Simulation summary

monoclinic Cd4SbAs3Br4 (space group Cm) / rVV10 / ρ_calc: 5.226 g/cm3 / mean NN distance: 2.658 Å / unit-cell edge length a: 9.432 Å / cell length b: 8.139 Å / unit-cell parameter c: 9.915 Å / conventional unit cell angle β: 111.3 degrees
Sr4AsBiO (space group I4mm) / r2SCAN / ρ_calc: 5.156 g/cm3 / mean NN distance: 2.790 Å / unit-cell edge length a: 4.909 Å / unit-cell parameter c: 17.38 Å / mean distance between the arsenic site and the 9 closest atoms: 3.374 Å
rhombohedral SbAlSe3 (space group R3m) / HSE06+D3 / ρ_calc: 5.352 g/cm3 / mean NN distance: 2.629 Å / unit-cell edge length a: 3.814 Å / unit-cell parameter c: 28.49 Å / mean distance between the antimony site and the 6 closest atoms: 2.853 Å
tetragonal Mg3GeTe4 (space group I-42m) / r2SCAN / ρ_calc: 3.905 g/cm3 / mean NN distance: 2.813 Å / unit-cell edge length a: 6.533 Å / unit-cell parameter c: 13.07 Å / mean distance between the tellurium site and the 4 closest atoms: 2.830 Å
monoclinic Ca4Ir3RhAg2 (space group Cm) / r2SCAN / ρ_calc: 8.232 g/cm3 / mean NN distance: 2.714 Å / unit-cell edge length a: 6.957 Å / cell length b: 8.828 Å / unit-cell parameter c: 6.955 Å / conventional unit cell angle β: 94.35 degrees
cubic Ag3PSe4 (space group P-43m) / r2SCAN / ρ_calc: 5.519 g/cm3 / mean NN distance: 2.397 Å / unit-cell edge length a: 5.865 Å / mean distance between the phosphorus site and the 4 closest atoms: 2.243 Å
cubic trilithium arsenide (space group Pm-3n) / PBEsol / ρ_calc: 2.764 g/cm3 / mean NN distance: 2.503 Å / unit-cell edge length a: 4.863 Å / mean distance between the arsenic site and the 12 closest atoms: 2.719 Å; vs experiment: Li3As (hexagonal, P63/mmc): density 2.42 g/cm³ (calculated density)
tetragonal InGaS2 (space group I4/mcm) / PBEsol / ρ_calc: 4.642 g/cm3 / mean NN distance: 2.445 Å / unit-cell edge length a: 7.776 Å / unit-cell parameter c: 5.885 Å / mean distance between the gallium site and the 4 closest atoms: 2.285 Å
orthorhombic CaRh2C2 (space group Fddd) / r2SCAN / ρ_calc: 6.590 g/cm3 / mean NN distance: 2.143 Å / unit-cell edge length a: 6.381 Å / cell length b: 9.088 Å / unit-cell parameter c: 9.381 Å / mean distance between the rhodium site and the 4 closest atoms: 2.068 Å
rhombohedral GaInSSe (space group R3m) / PBEsol / ρ_calc: 5.775 g/cm3 / mean NN distance: 2.667 Å / unit-cell edge length a: 3.677 Å / unit-cell parameter c: 21.77 Å / mean distance between the gallium site and the 6 closest atoms: 2.549 Å
hexagonal ZrNiAs (space group P63/mmc) / PBEsol / ρ_calc: 7.967 g/cm3 / mean NN distance: 2.447 Å / unit-cell edge length a: 3.869 Å / unit-cell parameter c: 7.229 Å / mean distance between the zirconium site and the 12 closest atoms: 2.873 Å
monoclinic CaInLiS3 (space group C2/m) / r2SCAN / ρ_calc: 3.547 g/cm3 / mean NN distance: 2.588 Å / unit-cell edge length a: 16.43 Å / cell length b: 3.793 Å / unit-cell parameter c: 7.991 Å / conventional unit cell angle β: 104.1 degrees